Calculated properties

Crystal	Space group	System	observed	Method	Remark	Ionization energy [eV]
tungsten disulfide	-	neutral S monovacancy in a sheet, 36-atom host supercell	-	HSE06	-	6.1
sellaite (magnesium fluoride)	-	(100) surface, 9.4 Å thick layer	-	HSE06@PBE	-	11.4
Ga3P2As	Imm2	(010) surface, 11.7 Å film	-	PBEsol	-	5.1
PbSnSTe	R3m	(11-20) surface, 8.8 Å film	-	PW91	-	4.6
(111)-oriented diamond-cubic germanium surface	-	hydrogen-terminated film, 13.1 Å thick	-	PBE+D3(BJ)	-	4.4
KAlF4	I-4m2	(100) surface, 11.0 Å film	-	HSE06@PBE	-	10.7
(11-20)-oriented trigonal PbSSeZn surface	P3m1	3.9 Å thick layer	-	LDA	doubtful: the cells may differ in a second way, such as a distortion that only some of them made, so their differences needn't come from the stated change	5.4
(11-20)-oriented rhombohedral AlGa2In2P5 surface	R3m	4.0 Å thick layer	-	r2SCAN	-	5.8
ZrSSe	P63mc	sheet, 1 layer	-	r2SCAN	doubtful	6.8
(001)-oriented rutile germanium dioxide surface	P4_2/mnm	10.2 Å thick layer	-	HSE06@PBE	-	8.4
monoclinic Cl6LuY	C2	two-dimensional (2D) nanosheet, 3-layer stack	-	vdW-DF-cx	-	8.0
(010)-oriented monoclinic As6Ga5In surface	Cm	6.1 Å thick layer	-	PBE0@PBE	-	5.7
orthorhombic antimony telluride	Pnma	two-dimensional (2D) nanosheet, 2-layer stack	-	PBE+D3(BJ)	-	4.6
aluminum nitride	-	(110) slab, with a thickness of about 11 Å	-	revPBE	-	5.4
(100)-oriented tetragonal hafnium silicate surface	P-42_1m	9.0 Å thick layer	-	PBE	-	7.3
(100)-oriented tetragonal lithium tetraselenophosphate surface	I-42m	11.9 Å thick layer	-	RPBE+D3	-	5.3
(0001)-oriented rhombohedral GaInO3 surface	R-3	9.4 Å thick layer	-	PBEsol	-	6.4
Ruddlesden-Popper Ba2PbO4	I4/mmm	(001) surface, 6.6 Å film	-	PBE+D3	-	3.8
BiAsO4	I41/a	(001) surface, 5.9 Å film	-	PBE	-	7.3
CdZnSe2	P3m1	(11-20) surface, 8.1 Å film	-	r2SCAN+D4	-	6.1
zinc-blende ZnSe	F-43m	(110) surface, 12.0 Å film	ionisation energy = 6.82 eV ((110) face, photothreshold)	PBE	-	5.7
SnGeO4	P-421m	(001) surface, 6.1 Å film	-	PBEsol	-	7.9
GeSiO4	P21	(001) surface, 14.3 Å film	-	PBE	-	8.1
monoclinic SSe7W4	Cm	two-dimensional (2D) nanosheet, layer number N = 1	-	HSE06@PBE	doubtful	5.2
trigonal SeTeW	P-3m1	two-dimensional (2D) nanosheet, 3-layer stack	-	PBE	doubtful	4.2
monoclinic MoS2Se2W	Cm	two-dimensional (2D) nanosheet, 3-layer stack	-	PBE+D3(BJ)	-	5.0
KO3Br	-	(11-20) film, about 12 Å thick, with Se for the outermost O	-	optB88-vdW	-	6.0
trigonal Ga2SSe	P3m1	two-dimensional (2D) nanosheet, 2-layer stack	-	HSE06@PBE	doubtful	5.9
GaAl3As4	Cm	(010) surface, 9.9 Å film	-	LDA	-	5.6
GaAlP2	R3m	(11-20) surface, 7.7 Å film	-	PBEsol	-	5.6
La2YScO6	Cm	(010) surface, 3.7 Å film	-	HSE06	-	5.3
Mg2Pt3O8	R-3m	(0001) surface, 9.7 Å film	-	PBE	-	7.0